| Crystal | Case | Theory | Remark | Initial-state average ICOHP of the back bonds to Ir left unbroken, for surface Ir that gains 2 added S neighbors [eV] | Final-state average ICOHP of the unbroken back bonds to Ir of surface Ir atoms having 2 added S neighbours [eV] |
|---|---|---|---|---|---|
| S/Ir(100) with 13.6 S atoms nm⁻² adsorbed on the originally clean surface | surface area of 1.18 nm² per cell | r2SCAN+rVV10 | a rebuilt layer, which a real surface needn't reach; from a provisional projection | -1.57 | -1.33 |